Computed values

With r2SCAN, we obtain for Sr2Pt3Ge5 (Ibam) a nearest neighbours (Pt–Ge) of 2.50 Å and a nearest neighbours (Sr–Ge) of 3.13 Å.